Task: estimate the transition-state theory on r²SCAN+rVV10 (no better than guessing on published processes) result for the initial uptake of Si2H6 with no inhibitor on bare Si(100), with buckled dimers (p(2×2)) versus methylated amorphous SiO2 (a model of SiOCH), with 2.8 Si-CH3 and 1.4 OH per nm² (precursor at 10 Pa) (remark: this method missed its lab check on sticking probabilities; first steps on ideal surfaces, not a film's selectivity; one patch of a glass that a learned potential made; the limits are for a further step that takes 1 s or no time; the slab may have a lower form; this approach missed its lab check on selectivity).
Answer: lower limit of log10 of the uptake rate on bare Si over that on SiOCH (500 °C) 8.8, lower limit of log10 of the uptake rate on bare Si over that on SiOCH (600 °C) 7.1, upper limit of log10 of the uptake rate on bare Si over that on SiOCH (500 °C) 10.1 and upper limit of log10 of the uptake rate on bare Si over that on SiOCH (600 °C) 8.9